Calculated properties

CH3CH(CH3)NCCH3 adsorbed on NiAl(110) exposing both Al and Ni atoms by RPBE//rev-vdW-DF2 (remark: the same calculation in rev-vdW-DF2 missed its lab check) → formation energy w.r.t. CH4(g) + NH3(g) + H2(g) 5.56 eV
O interstitial in amorphous In-Ga-O (In:Ga = 1:5), at a site where it rests at charge 0 as a peroxide ion, with O bonded to Ga at 1.89 Å, In at 2.19 Å, and O bonded to Ga at 1.92 Å, Ga at 1.99 Å, Fermi level at the conduction band minimum, against ½O2 by HSE06 hybrid DFT (remark: a learned potential made the glass; not checked against measurements, and a related check on crystals missed; a single hole may be bound too weakly; one site in one model; a lower form of another sort isn't counted) → defect formation energy, q = -1 0.09 eV
H_O (one H on an O site) in amorphous In-Ga-Zn oxide with In:Ga:Zn = 5:1:6, mean over 3 sites with 1 In + 1 Ga + 1 Zn around the site, Fermi level at the conduction band minimum, against ½O2 and ½H2 by HSE06 hybrid DFT (remark: a learned potential made the glass; not checked against measurements; some of its traps are shallow in r2SCAN, and may ionise in a larger cell) → defect formation energy, q = -1 4.37 eV
boron adatom on boron-precovered molybdenum (321) (23.4 × 10¹⁴ preadsorbed atoms/cm²), 1.11 nm² cell by optB88-vdW//rev-vdW-DF2 (remark: the same calculation in rev-vdW-DF2 missed its lab check on clean surfaces; the layer has a lower arrangement that the search missed) → E_form using BH3 gas and H2 gas as references -0.76 eV, change in adsorption energy relative to the clean surface (positive = weaker binding) 0.42 eV
interstitial F in amorphous Ga-Zn oxide (Ga:Zn = 5:1), at a site where it rests at charge -1 as a fluoride ion, with F bonded to Ga at 1.95 Å, Ga at 2.08 Å, Ga at 2.28 Å, Fermi level at the conduction band minimum, against ½F2 by r2SCAN meta-GGA (remark: a learned potential made the glass; not checked against measurements; one site in one model) → defect formation energy, q = -1 -3.57 eV
a Si vacancy near the interface of HfO2 on Si(001), 1.7 Å into the Si from interface 1, the upper (001) face of Si against HfO2, at a site bonded to 4 Si, Fermi level at the VBM of Si, against Si by r2SCAN meta-GGA (remark: one site in one model; includes a wider rearrangement of the stack; not converged with the cell's size; not checked against measurements) → formation energy (q = +2) 2.71 eV, formation energy (q = +1) 2.67 eV
CHCCHCHC on N-terminated ε-TaN(10-11) by r2SCAN+rVV10//rev-vdW-DF2 (remark: the same calculation in rev-vdW-DF2 missed its lab check) → E_form using CH4 gas and H2 gas as references 5.33 eV
CH3CH2CH2CH adsorbed on the Si-terminated HfSi(210) surface (b < c < a) by optB88-vdW//rev-vdW-DF2 (remark: the same calculation in rev-vdW-DF2 missed its lab check) → E_form using CH4 gas and H2 gas as references 2.07 eV
O_i defect in amorphous In-Ga-Zn oxide, cation ratio In:Ga:Zn = 10:1:1, at a site where it rests at charge 0 as a peroxide ion, with O bonded to Zn at 2.10 Å, In at 2.28 Å, and O bonded to In at 2.18 Å, In at 2.19 Å, In at 2.37 Å, Fermi level at the conduction band minimum, against ½O2 by HSE06 (relaxed in HSE06) (remark: a learned potential made the glass; not checked against measurements, and a related check on crystals missed; one site in one model; includes a lasting rearrangement of the glass) → defect formation energy, q = -1 1.01 eV, defect formation energy, q = -2 0.09 eV
interstitial O2 in a-InGaZnO with In:Ga:Zn = 2:1:1, at a site beside a void where it rests at charge 0 as a triplet O2 molecule, with O bonded to no metal, and O bonded to Zn at 2.49 Å, Fermi level at the conduction band minimum, against O2 gas by HSE06 (relaxed in HSE06) (remark: a learned potential made the glass; not checked against measurements, and a related check on crystals missed; without dispersion; one site in one model) → defect formation energy, q = 0 1.26 eV, defect formation energy, q = -1 0.83 eV
SiICH3 adsorbed on Si-terminated Mo5Si3(110) by optB88-vdW//rev-vdW-DF2 (remark: the same calculation in rev-vdW-DF2 missed its lab check) → reaction energy of formation from gaseous CH4, SiH4, HI and H2 -1.75 eV
SiF adsorbed on Ni/Si-terminated NiSi(111) by RPBE//rev-vdW-DF2 (remark: the same calculation in rev-vdW-DF2 missed its lab check) → formation energy w.r.t. HF(g) + SiH4(g) + H2(g) -1.66 eV